Simulation summary

According to DFT-r2SCAN, tetragonal CNTiV (P4/mmm, No. 123) (at the lattice parameters of TiNbCN) has a density of states within about 0.2 eV of the Fermi level of 0.616 states/eV per atom and a mean Fermi velocity of 4.241 10⁵ m/s.

At the PW91 level, B2 RuTi (Pm-3m, No. 221) shows a density of states within about 0.2 eV of the Fermi level of 0.271 states/eV per atom and a mean Fermi velocity of 6.581 10⁵ m/s.